First-principles data

Sr2PdNpO6 [C2/m, monoclinic] was studied in r2SCAN, where its effective electron mass in the b direction equals 0.96 m₀ and its electron m* (∥ c) equals 1.0 m₀.
CaSO4·2H2O gypsum was studied in r²SCAN+rVV10, where its electron eff. mass (13° off the (100) normal) equals 0.53 m₀, its effective electron mass in the b direction equals 0.56 m₀ and its electron effective mass m_e* at 13° from c equals 0.58 m₀.